First-principles data

LiNb2O4 [Pnnm] / DFT (r2SCAN) / minimum Nb–O interatomic distance 2.08 angstrom / minimum Li–O interatomic distance 2.11 angstrom
BaAl(BO3)F2 [P-62c, no. 190] / DFT (r2SCAN) / Al quadrupolar coupling magnitude 5.45 MHz / position of the highest-frequency peak in the aluminum NQR spectrum 1.63 MHz / principal EFG component Vzz at the B site 2.56 ×10²¹ V/m² / B quadrupolar asymmetry parameter ηQ 0.00 / B quadrupolar coupling magnitude 2.51 MHz / position of the highest-frequency peak in the boron NQR spectrum 1.26 MHz